Simulation summary

* wurtzite AlN [P63mc], C on Al's site, charge 0, spin 1/2, about Cs symmetry, nucleus: Al with 4 N at 1.87 to 2.03 Å, 3.15 Å from the atom with the most spin: r²SCAN on HSE06 geometries (remark: the isotropic part lacks core polarization) ²⁷Al isotropic hyperfine coupling constant 88.9 MHz, ²⁷Al dipolar hyperfine coupling b (A_∥ = a_iso + 2b) 4.68 MHz
* α-aluminium oxide [R-3c, no. 167], N dopant on an O site neighboring a C dopant on an O site, charge +1, spin 1, about C1 symmetry, nucleus: Al with 5 O at 1.86 to 1.98 Å and 1 N at 1.96 Å, 2.76 Å from the atom with the most spin: HSE06 (remark: the ground state is unsure; the isotropic part lacks core polarization) ²⁷Al isotropic hyperfine coupling constant 37.4 MHz, ²⁷Al dipolar hyperfine coupling b (A_∥ = a_iso + 2b) 2.93 MHz
* 4H-silicon carbide, Al dopant on a Si site, 4H polytype, charge 0, spin 1/2, on the hexagonal site of Si, about C1 symmetry, nucleus: Al with 4 C at 1.97 to 2.01 Å, part of the defect, 2.01 Å from the atom with the most spin: r²SCAN on HSE06 geometries (remark: the cell is far too small for this state; sensitive to the k-mesh; rough, as it's sensitive to the k-mesh; the isotropic part lacks core polarization) ²⁷Al isotropic hyperfine coupling constant -9.51 MHz, ²⁷Al dipolar hyperfine coupling b (A_∥ = a_iso + 2b) 3.12 MHz
* low quartz (silicon dioxide), Al dopant on a Si site neighboring an Al dopant on a Si site, charge -1, spin 1/2, about C1 symmetry, nucleus: Al with 4 O at 1.70 to 1.81 Å, part of the defect, 1.81 Å from the atom with the most spin: DD-PBE0 on HSE06 geometries (remark: the isotropic part lacks core polarization) ²⁷Al isotropic hyperfine coupling constant -27.2 MHz, ²⁷Al dipolar hyperfine coupling b (A_∥ = a_iso + 2b) 1.23 MHz